DFT results

Co1 Cu1 In1 Sc1 (F-43m, cubic), neutral antisite Co on the In sublattice, 32-atom simulation cell
functional: DFT (r2SCAN)
avg. 1NN radial relaxation around the defect (+ outward, − inward): -0.126 Å
largest displacement of a host atom: 0.158 Å

Ga2S2Se (I41md), neutral S vacancy, 40-atom cell
functional: hybrid DFT (HSE06)
avg. 1NN radial relaxation around the defect (+ outward, − inward): 0.066 Å
largest displacement of a host atom: 1.052 Å

Cu4 Ga1 P10 (R3m, rhombohedral), neutral missing P atom (site 4 of 4), 30-atom simulation cell
functional: DFT (r2SCAN)
avg. 1NN radial relaxation around the defect (+ outward, − inward): -0.532 Å
largest displacement of a host atom: 1.754 Å

Al2 Co8 Ti1 W1 (P3m1, trigonal), neutral missing Co atom (site 4 of 4), 36-atom simulation cell
functional: DFT (r2SCAN)
avg. 1NN radial relaxation around the defect (+ outward, − inward): -0.058 Å
largest displacement of a host atom: 0.305 Å